Pca21-phase ZrO₂ with calcium on 3.12% of its cation sites, 1.56% of its O sites vacant to compensate and a further 1.56% vacant without compensation, fully relaxed (zero stress), one Zr₃₁CaO₆₂ SQS realization, single ferroelectric domain, Voigt axes 1 ∥ long lattice vector and 3 ∥ P counted from fluorite by r2SCAN+rVV10 -> clamped-ion contribution to the piezoelectric constant e33 0.61 C/m², ion-relaxation contribution to e33 -2.24 C/m², clamped-ion elastic stiffness C33 409 GPa
polar orthorhombic (Pca21) HfO2 with Ba on 6.25% of the cation sites and compensating vacancies on 3.12% of the O sites, (001) film at +2% biaxial strain, one quasi-random Hf30Ba2O62 cell, single domain, axis 1 the long one and 3 along the polarization as counted from fluorite by r2SCAN+rVV10 -> clamped-ion contribution to the piezoelectric constant e33 0.50 C/m², ion-relaxation contribution to e33 -2.61 C/m², clamped-ion elastic stiffness C33 406 GPa
HfO₂:(Lu,Nb) in the polar Pca2₁ phase, on 12.5% and 12.5% of cation sites respectively, fully relaxed (zero stress), one Hf₂₄Lu₄Nb₄O₆₄ SQS realization, single ferroelectric domain, Voigt axes 1 ∥ long lattice vector and 3 ∥ P counted from fluorite by r2SCAN+rVV10 -> clamped-ion contribution to the piezoelectric constant e33 0.63 C/m², ion-relaxation contribution to e33 -2.10 C/m², clamped-ion elastic stiffness C33 443 GPa
polar orthorhombic (Pca21) ZrO2 with Ba on 6.25% of the cation sites and compensating vacancies on 3.12% of the O sites, (001) film at -2% biaxial strain, one quasi-random Zr30Ba2O62 cell, single domain, axis 1 the long one and 3 along the polarization as counted from fluorite by r2SCAN+rVV10 (remark: functionals disagree widely) -> clamped-ion contribution to the piezoelectric constant e33 0.57 C/m², ion-relaxation contribution to e33 -1.67 C/m²
P-doped wurtzite AlN (4.17% anion substitution), unstrained single-domain Al₄₈P₂N₄₆ supercell by r2SCAN+rVV10 -> clamped-ion contribution to the piezoelectric constant e33 -0.44 C/m², ion-relaxation contribution to e33 1.95 C/m², clamped-ion elastic stiffness C33 458 GPa
polar orthorhombic (Pca21) ZrO2 with Ga on 6.25% of the cation sites and compensating vacancies on 1.56% of the O sites, (111) film at 0% biaxial strain, one quasi-random Zr30Ga2O63 cell, single domain, axis 1 the long one and 3 along the polarization as counted from fluorite by r2SCAN+rVV10 -> clamped-ion contribution to the piezoelectric constant e33 0.58 C/m², ion-relaxation contribution to e33 -1.99 C/m², clamped-ion elastic stiffness C33 432 GPa
polar orthorhombic (Pca21) Hf₀.₅Zr₀.₅O₂ with Sc on 6.25% of the cation sites and F on 3.12% of the anion sites, fully relaxed (zero stress), one Hf₁₅Zr₁₅Sc₂O₆₂F₂ SQS realization, single ferroelectric domain, Voigt axes 1 ∥ long lattice vector and 3 ∥ P counted from fluorite by r2SCAN+rVV10 -> clamped-ion contribution to the piezoelectric constant e33 0.61 C/m², ion-relaxation contribution to e33 -2.00 C/m², clamped-ion elastic stiffness C33 431 GPa
polar orthorhombic (Pca21) Hf0.5Zr0.5O2 with La on 6.25% of the cation sites and compensating vacancies on 1.56% of the O sites, (001) film at 0% biaxial strain, one quasi-random Hf15Zr15La2O63 cell, single domain, axis 1 the long one and 3 along the polarization as counted from fluorite by r2SCAN+rVV10 -> clamped-ion contribution to the piezoelectric constant e33 0.60 C/m², ion-relaxation contribution to e33 -2.13 C/m², clamped-ion elastic stiffness C33 422 GPa
polar orthorhombic (Pca21) ZrO2 with Ti on 25% of the cation sites, stress-free, one quasi-random Zr24Ti8O64 cell, single domain, axis 1 the long one and 3 along the polarization as counted from fluorite by r2SCAN+rVV10 (remark: functionals disagree widely) -> clamped-ion contribution to the piezoelectric constant e33 0.57 C/m², ion-relaxation contribution to e33 -4.58 C/m²
wurtzite GaN with Li on 12.5% of the cation sites and Zr on 25% of the cation sites, stress-free, one quasi-random Ga30Zr12Li6N48 cell, single domain by r2SCAN+rVV10 -> clamped-ion contribution to the piezoelectric constant e33 -0.80 C/m², ion-relaxation contribution to e33 3.58 C/m², clamped-ion elastic stiffness C33 357 GPa
wurtzite Al₀.₆₇Sc₀.₃₃N with 16.7% Y on the cation sublattice, stress-free, Al₂₄Sc₁₆Y₈N₄₈ SQS supercell, one configuration, monodomain by r2SCAN+rVV10 -> clamped-ion contribution to the piezoelectric constant e33 -0.46 C/m², ion-relaxation contribution to e33 3.40 C/m², clamped-ion elastic stiffness C33 323 GPa
ZrO₂:(Y,W) in the polar Pca2₁ phase, on 12.5% and 6.25% of cation sites respectively, fully relaxed (zero stress), one Zr₂₆Y₄W₂O₆₄ SQS realization, single ferroelectric domain, Voigt axes 1 ∥ long lattice vector and 3 ∥ P counted from fluorite by r2SCAN+rVV10 -> clamped-ion contribution to the piezoelectric constant e33 0.62 C/m², ion-relaxation contribution to e33 -2.51 C/m², clamped-ion elastic stiffness C33 419 GPa
polar orthorhombic (Pca21) ZrO2 with Gd on 18.8% of the cation sites and compensating vacancies on 4.69% of the O sites, stress-free, one quasi-random Zr26Gd6O61 cell, single domain, axis 1 the long one and 3 along the polarization as counted from fluorite by r2SCAN+rVV10 (remark: the polar phase is strongly distorted; a more distorted form of the stress-free polar phase is lower; linear only in small strains; functionals disagree widely) -> clamped-ion contribution to the piezoelectric constant e33 0.42 C/m², ion-relaxation contribution to e33 -0.82 C/m²
wurtzite AlN with a B cation site fraction of 25% and every dopant column along c fully occupied, unstrained single-domain Al₃₆B₁₂N₄₈ supercell by r2SCAN+rVV10 -> clamped-ion contribution to the piezoelectric constant e33 -0.46 C/m², ion-relaxation contribution to e33 1.67 C/m², clamped-ion elastic stiffness C33 533 GPa
polar orthorhombic (Pca21) ZrO2 with Sc on 6.25% of the cation sites and Mo on 3.12% of the cation sites, stress-free, one quasi-random Zr29Sc2MoO64 cell, single domain, axis 1 the long one and 3 along the polarization as counted from fluorite by r2SCAN+rVV10 -> clamped-ion contribution to the piezoelectric constant e33 0.66 C/m², ion-relaxation contribution to e33 -2.56 C/m², clamped-ion elastic stiffness C33 423 GPa
AlN (wurtzite), Ca content 8.33% and Si content 8.33% of cation sites, single-domain (0001) epitaxial film, +1% biaxial strain, alloy modeled by one Al₄₀Ca₄Si₄N₄₈ SQS by r2SCAN+rVV10 -> clamped-ion contribution to the piezoelectric constant e33 -0.39 C/m², ion-relaxation contribution to e33 2.11 C/m², clamped-ion elastic stiffness C33 433 GPa